DFT results

## PtAgZn₂ in Fm-3m
revTPSS results
volume per atom: 14.3 Å^3/atom

## SrH₂PbO₂Cl₂ in Cm
PBEsol+D3(BJ) results
volume per atom: 16.2 Å^3/atom

## Ru₃Ga in Fm-3m
SevenNet-l3i5 (machine-learned potential) results
volume per atom: 14.2 Å^3/atom

## AlBN₂ in P3m1, at 6 gigapascals
PET-OMat-S+D3(BJ) (machine-learned potential) results
volume per atom: 8.0 Å^3/atom